formula; space group; system; method; result
orthorhombic MgSiN2; Pna21; temperature: 900, bands: hse06, carriers: holes, doping: 19; r2SCAN's bands fitted to HSE06's (with spin-orbit coupling); bandgap of the input band structure (HSE06 with SOC) 5.53 eV
Ag₂CuGaO₄; P2/m; -; r2SCAN+U; magnetic moment 0.00 Bohr magnetons per atom